First-principles data

1. (10-11)-oriented VNi6Ge6 surface (space group P6/mmm), 3.8-Å-thick slab: r2SCAN work function 4.63 eV
2. Ti2RuSi2, (100) thin film, ~9 Å thick, indexed on the ordered crystal's axes, outermost Ti replaced by V: HISS work function 4.80 eV
3. TiV3 (space group P4/nmm), (101) surface, 8.7 Å film: r2SCAN work function 3.67 eV
4. (001)-oriented HfPtGe surface (space group Pnma), 11.5-Å-thick slab: PBEsol work function 4.24 eV
5. Cu2In2Sb (space group C2/m), (100) surface, 8.6 Å film: LDA work function 4.23 eV
6. (001)-oriented La5RuTe4 surface (space group I4/m), 12.8-Å-thick slab: vdW-DF3-opt2 work function 3.45 eV
7. Mg4AgCu (space group I422), (100) surface, 16.2 Å film: HISS work function 3.52 eV
8. Ir2CoZn, (110) film, about 8 Å thick, with Fe for the outermost Co: LDA work function 5.09 eV